Compound & Space group & Theory & Remark & Largest atomic moment [μB] & Magnetisation [T] & Lead of parallel spins over the best other order [meV per magnetic atom] \\
\hline
Rb2Cu3O4 & R-3m & r²SCAN & the magnetic order is undecided & 0.57 & 0.23 & 0.0 \\